DFT results

compound & symmetry & case & method & remark & highest phonon wavenumber at q = 0 (without LO–TO splitting) [cm^-1] \\
\hline
tetragonal SnPt$_{2}$Rh & P4/mmm & under uniaxial strain of +1.2% in the [110] direction & DFT-r2SCAN & without LO-TO splitting & 199 \\